Calculated properties

Crystal; Space group; System; Theory; Difference between the largest and the smallest expansion along the cell's axes, from 300 K to 640 K, in dynamics under a universal potential [10⁻⁶/K]
Zn5InTe6; R3m; temperature: 640; PET-MAD; 4.5